compound & system & method & remark & Q − Q$_{self}$ for the vacancy hop, with Cu as the self-diffusing atom (barrier difference less binding) [eV] \\
\hline
amorphous Cu$_{50}$Ta$_{50}$ with one Cu atom replaced by Li & average over sites & PBEsol on r2SCAN geometries & the same calculation in r2SCAN missed its lab check; a learned potential made the glass; only 1 site gave a value; sites were chosen for an easy hop of the host's atom & -0.38 \\